1. ZnSe, V_Se-V_Zn pair, charge state -2: DFT-r2SCAN (remark: such values missed their lab check, which had only other elements) initial-state Zn 2p binding-energy shift from the perfect crystal (mean over 3 atoms 2.6 Å from the defect's centre) -0.45 eV, initial-state Se 3d binding-energy shift from the perfect crystal (mean over 3 atoms 2.9 Å from the defect's centre) -1.37 eV, initial-state Se 3d binding-energy shift from the perfect crystal (mean over 6 atoms 4.0 Å from the defect's centre) -0.63 eV, initial-state Zn 2p binding-energy shift from the perfect crystal (mean over 5 atoms 4.1 Å from the defect's centre) -0.80 eV
2. zinc blende ZnS (space group F-43m, No. 216), Al_Zn-V_S pair, charge state -1: DFT-r2SCAN (remark: such values missed their lab check, which had only other elements) initial-state Zn 2p binding-energy shift from the perfect crystal (one atom 1.8 Å from the defect's centre) -0.51 eV, initial-state Zn 2p binding-energy shift from the perfect crystal (mean over 2 atoms 2.6 Å from the defect's centre) -0.72 eV, initial-state S 2p binding-energy shift from the perfect crystal (one atom 2.8 Å from the defect's centre) 0.01 eV, initial-state S 2p binding-energy shift from the perfect crystal (mean over 2 atoms 3.0 Å from the defect's centre) -0.20 eV, initial-state S 2p binding-energy shift from the perfect crystal (mean over 4 atoms 3.7 Å from the defect's centre) -0.49 eV, initial-state Zn 2p binding-energy shift from the perfect crystal (mean over 2 atoms 3.9 Å from the defect's centre) -0.27 eV